DFT (LDA) predicts that monoclinic Mo₂WSe₃Te₃ (#8) (remark: doubtful: it includes the strain energy of another functional's geometry) has a mixing energy relative to MoSeTe and WSeTe in the R3m structure of -1.679 meV per atom.